DFT results

HISS gives interstitial H near the interface of pseudomorphic In0.5Ga0.5P on GaAs(001) (5.3 Å into the In0.5Ga0.5P from interface 1, bonded to 1 P at charge +1, bonded to 1 Ga at charge -1) (remark: one site in one model; its depth differs with its charge; the same calculation in HSE06 missed its lab check) a (+1/-1) charge transition level above the VBM of GaAs of 1.09 eV.